Simulation summary

HoNiAl (P-62m) was studied in r2SCAN meta-GGA, where its N(E_F) equals 0.76 per eV per atom.